Simulation summary

Crystal; Symmetry; Case; Method; Result
tetragonal SrCu2(BO3)2(101) surface; I4/mcm, tetragonal; terminated by O over Cu; DFT-r2SCAN; specific surface energy 0.5 J m⁻²
CaMg5Se6; C2/m; (131) surface, ending in CaMg5Se5 over Se, from the bulk band edges; DFT-HSE06; conduction band minimum below the vacuum level 2.4 eV
orthorhombic Hg2BeTe3; Cmc21, orthorhombic; cobalt substituting for mercury (CoHg); DFT-HSE06; "transition level ε(0/-) measured from the VBM 1.11 eV; transition level ε(0/-) measured down from the CBM 0.11 eV"
L12 YPt3(100) surface; -; terminated by half a layer of Pt over YPt; DFT-r2SCAN; directionally averaged tensile surface stress 0.8 N/m
monoclinic VOF3; P21/c, monoclinic; -; r2SCAN+rVV10; calculated bandgap in the monolayer limit 3.87 eV
tetragonal Sc3MgRu2; P4/mmm, tetragonal; neutral ruthenium-site vacancy (VRu), Ru-rich limit; DFT-r2SCAN; E_f 1.9 eV
MnIn4SnS8; R3m; (10-11) surface, ending in Sn over S and, on the other side, ending in In over In and 4 S; DFT-r2SCAN; "mean surface energy γ 0.41 J m⁻²; average of the principal surface stresses (mean of both faces, tension positive) 1.1 N/m"
trigonal Na14Cd2O9; P-3, trigonal; hydrogen at an interstitial site (H_i); r2SCAN with HSE06 band edges; "transition level ε(+/0) measured from the VBM 2.79 eV; transition level ε(+/0) measured down from the CBM 0.09 eV"
orthorhombic Ca3Zn8(100) surface; Immm, orthorhombic; terminated by Ca3Zn8 over Ca3Zn8; DFT-r2SCAN; directionally averaged tensile surface stress 0.3 N/m
C4H14Br4N2Pb; P-1; (001) surface, ending in half a plane of Pb over 2 Br, from the bulk band edges; r2SCAN+rVV10; ionisation energy 5.4 eV
tetragonal Ti2MnGa(100) surface; P4/mmm, tetragonal; terminated by half a layer of Ti over MnGa; DFT-r2SCAN; directionally averaged tensile surface stress 2.2 N/m
tetragonal BiCuOTe(101) surface; P4/nmm, tetragonal; terminated by Bi over CuO; DFT-r2SCAN; specific surface energy 0.4 J m⁻²